Calculated properties

Crystal; Case; Method; Remark; Magnetic moment of the Mn solute [μB]
Mn at the Σ7 (111) twist grain boundary in fcc Cu; substituting for Cu, 2.58 solute atoms per nm²; GGA-PBEsol; the solute changed the boundary's structure; 3.49
Mn at the symmetric tilt GB in hcp Ru with boundary plane (11-21) and tilt axis [1-100]; substituted for Ru, areal solute concentration 4.77 atoms/nm²; GGA-PBEsol; -; 2.17
Mn segregated to the Σ3 (112)[1-10] coherent twin STGB in body-centred cubic Mo; substituted for Mo, areal solute concentration 2.74 atoms/nm²; r²SCAN; the functionals differ on the solute's moment; 3.37
Mn at the Σ7 (321)[-111] symmetric tilt grain boundary in fcc Ir; substituting for Ir, 1.21 solute atoms per nm²; DFT-LDA; -; 2.52
CsCl-type RuAl Σ3 (112)[1-10] symmetric tilt boundary with Mn replacing Al; solute concentration per unit boundary area: 2.29 nm⁻²; r²SCAN; the functionals differ on the solute's moment; 3.02
Mn substituting for Cu at the (211) twin boundary in θ-CuAl2; 1.36 solute atoms per nm²; GGA-PBEsol; "may include another fault beside the boundary; the functionals differ on the solute's moment"; 1.56
Mn at the Σ5 (310)[001] symmetric tilt grain boundary in fcc Rh; substituting for Rh, 1.09 solute atoms per nm²; GGA-PBEsol; -; 3.69
Mn in place of Si at the (011) twin boundary in C54-phase TiSi2; 3.53 solute atoms per nm², axes named a < b < c; r²SCAN; the functionals differ on the solute's moment; 2.94